Compound; System; Theory; Remark; ΔEB(Ni 2p3/2) relative to the substrate line [eV]
clean NiSi(010) (Pnma setting, b the shortest axis); "surface Ni atom (bonded to 4 Si, and to Cl of the adsorbate; 0.2 Å above the adsorbate-free surface's top heavy atom) beside intact adsorbed AlCl3, at a coverage of 0.89/nm²"; RPBE ΔSCF on r2SCAN+rVV10 geometries; "its lab check passed, but had no case like this; the thin slab distorts; the surface is metastable, as it has a lower form"; -0.83